[DFT-HSE06] Rb2GdDyO4 (space group P-3m1) (remark: 4f levels left out): calculated least direct gap = 5.19 eV
[DFT-HSE06] Ba4PuRu3O12 (space group R-3m): calculated least direct gap = 1.17 eV
[r2SCAN+rVV10] BiCaLi (space group Pnma): calculated least direct gap = 0.86 eV, calculated band gap with spin-orbit coupling = 0.35 eV
[DFT-HSE06] Sr4TiRuO8 (space group Cmmm): calculated least direct gap = 1.64 eV
[DFT-r2SCAN] GaO₆RhTa (space group P4₂nm): calculated least direct gap = 0.39 eV, calculated band gap with spin-orbit coupling = 0.19 eV
[GW (G0W0 from r2SCAN)] Ba₂HfS₄ (space group I4/mmm): calculated least direct gap = 2.27 eV, quasiparticle weight at valence top = 0.75, quasiparticle weight at conduction bottom = 0.79, calculated band gap with spin-orbit coupling = 2.08 eV, calculated least direct gap with spin-orbit coupling = 2.20 eV
[DFT-HSE06] K3NpPu2O9 (space group P-3m1): calculated least direct gap = 2.33 eV
[DFT-HSE06] KLiO₇S₂ (space group P-1): calculated least direct gap = 7.76 eV, calculated band gap with spin-orbit coupling = 7.76 eV